Computed values

At the SevenNet-l3i5 (machine-learned potential) level, GaRhCaSr (R3m) shows a shear modulus (Hill average) of 8.14 GPa, a Young's modulus (Hill average) of 22.17 GPa, an elastic constant C11 of 62.84 GPa, an elastic constant C12 of 48.41 GPa, an elastic constant C13 of 9.59 GPa and an elastic constant C33 of 25.62 GPa.